Calculated properties

formula	symmetry	theory	plasma frequency [eV]	Fermi-surface rms average of v_F [×10⁵ m/s]	product of resistivity and mean free path [×10⁻¹⁶ Ω m²]	ħω_p,min [eV]	maximum plasma frequency [eV]	ρ × λ (best axis) [×10⁻¹⁶ Ω m²]
monoclinic La4NiAu	P2_1/m	r²SCAN	2.16	2.48	28.3	1.86	2.40	22.3
tetragonal ZrMnCoP2	I-4m2	r²SCAN	3.79	3.82	13.8	3.43	4.42	10.9
tetragonal ordered Ba0.75Sr0.25Zn	P4/mmm	r²SCAN	4.32	5.79	15.9	3.89	4.52	14.3
tetragonal ZrPS	P4/nmm	r²SCAN	5.01	7.30	15.9	1.79	6.00	11.4
trigonal ordered Ba0.5Ca0.5PdZn	P-3m1	r²SCAN	4.13	6.49	20.2	1.94	4.87	15.1
orthorhombic Y2Ni2Cu	Immm	r²SCAN	3.48	3.86	16.7	2.71	4.45	11.2
monoclinic Ba3Rh2Hg2	C2/m	r²SCAN	2.14	2.80	33.5	1.94	2.40	28.1
hexagonal Ti6Ga2C	P-62m	r²SCAN	2.20	2.28	24.6	1.31	3.34	11.3